DFT results

| formula | space group | case | functional | cell volume per atom [Å3/atom] |
|---|---|---|---|---|
| HfSi2N4 | R3m | -1% biaxial strain in the (11-20) plane | GFN1-xTB (tight binding) | 10 |
| CsRbCl2 | No. 123 | under biaxial strain of +1% in the (001) plane | PET-MAD-S 1.6 (machine-learned potential) | 34 |